Formula; System; Theory; Remark; Result
W(110) (clean); "band of the C-C stretch of CH bonded to two C and W (mixed with the bend of CH bonded to two C and three W; the lower in wavenumber of 2 such; 2 modes per cell) at the reacting site after the step RuCp2 → Ru(C5H5)* + C5H5*, 1.1 nm² surface cell"; r²SCAN+rVV10; "such values missed their lab check in r2SCAN+rVV10; the product may have lower forms"; "harmonic wavenumber (intensity-weighted mean) 955 cm-1; harmonic wavenumber with D in place of H 907 cm-1"
Ga-Zn-O in the amorphous phase (Ga:Zn at. ratio 2:1); "O atom (bonded to 2 Ga and 1 Zn; to 3 Ga without the defect; 3.07 Å from the defect) at interstitial H (charge +1; as a hydroxyl; nearest metals Ga at 2.2 Å, Ga at 2.4 Å, Ga at 2.6 Å, Ga at 3.1 Å and Zn at 3.3 Å)"; r²SCAN; "such values missed their lab check; a learned potential made the glass"; "quadrupole coupling C_Q of ¹⁷O -4.74 MHz; field-gradient asymmetry η 0.85"
P transport along the (11-24)/[1-100] symmetric tilt grain boundary in hexagonal close-packed Ru; -; r²SCAN; this method missed its lab check; segregation energy from its most stable site in bulk Ru (negative if bound) -2.21 eV
In-Ga-O in the amorphous phase (In:Ga at. ratio 3:1); "O atom (neighbours In at 2.10 Å (which has 5 O), In at 2.13 Å (6 O), In at 2.14 Å (5 O); 2.3 Å from the defect) at interstitial H (charge -1; as H on metal; nearest metals Ga at 1.6 Å, In at 2.3 Å, In at 3.0 Å, Ga at 3.4 Å and In at 3.5 Å)"; r²SCAN; "not checked against measurements; a learned potential made the glass; usually not the lowest form at this charge; includes a lasting rearrangement of the glass; without the cell's charged background, about 0.2 eV higher per unit of positive charge; with the core hole its sign may differ"; "initial-state O 1s binding-energy shift (relative to its element's mean in the defect-free film) -0.77 eV; initial-state O 1s binding-energy shift (relative to the same atom without the defect) -0.73 eV"